DFT results

We ran HSE06 ΔSCF on r²SCAN geometries on a Ga atom (neighbours O at 1.80, 1.88 and 1.89 Å; H at 1.61 Å; nearest metal Zn at 2.88 Å; 1.61 Å from the defect) at an O vacancy holding one H (charge +1; as H on metal; the missing O was bonded to 1 In and 2 Ga; nearest metals Ga at 1.8 Å, Ga at 2.0 Å, In at 2.5 Å, In at 3.2 Å and Zn at 3.2 Å) in amorphous InGaZnO4 (cooled at 270 K/ps) (remark: not checked against measurements; a learned potential made the glass; includes a lasting rearrangement of the glass; without the cell's charged background, about 0.2 eV higher per unit of positive charge) and found that its core-level Ga 2p binding-energy shift (relative to its element's mean in the defect-free film) is 0.73 eV.